DFT results

At the r²SCAN on r²SCAN+rVV10 geometries level, a surface W atom (bonded to 10 W, and to F and W of the adsorbate; level with the adsorbate-free surface's top heavy atom; one of 2 alike) beside the adsorbed product of the step WF6 → WF5* + F* on clean W(110) surface (coverage 0.88 per nm²) (remark: the product may have lower forms) shows a ground-state Bader charge of W of 0.21 e and a Bader charge on core-ionised W, counting the hole's positive charge of -0.40 e.